Simulation summary

## amorphous Be0.7Hf0.3O1.3 on 4H-SiC
r2SCAN results
remark: a learned potential made the glass
insulator density: 5.580 g/cm³
insulator's optical permittivity: 3.294

## SrMg2As2(0001)/Si(111)
r2SCAN+rVV10 with HSE06 band edges results
valence offset (film less substrate): -0.26 eV
conduction offset (film less substrate): 0.49 eV

## Cu2ZnGeSe4(101) with a Pm(0001) overlayer
r2SCAN+rVV10 results
remark: this method failed a lab check: work of separation
work of separation: 2.79 J/m²

## W(110)/Al-terminated Ti2AlN(0001) stack
r2SCAN+rVV10 results
work of separation: 4.84 J/m²
work of adhesion (at most twice the metal's surface energy): 4.84 J/m²
contact angle: 76 degrees
spacing: 2.17 Å

## AuCu3–4H-SiC(0001) interface
r2SCAN with HSE06 band edges results
remark: this method failed its lab check
electron barrier: 1.67 eV
hole barrier: 1.46 eV

## Gd on BP(110)
r2SCAN results
interface energy: -2.07 J/m²

## InPS4(100)/CaCl2(110)
r2SCAN+rVV10 with HSE06 band edges results
valence offset (film less substrate): 1.64 eV
conduction offset (film less substrate): -1.94 eV

## W(110)/TiC(110) stack
r2SCAN+rVV10 results
spacing: 1.49 Å